Computed values

DFT-r2SCAN run on hexagonal TmPtIn (space group P-62m) finished: 400–700 nm absorption cross section per volume of a sphere in water in the small-particle limit = 16 μm²/μm³, 700–1350 nm absorption cross section per volume of a sphere in water in the small-particle limit = 7.5 μm²/μm³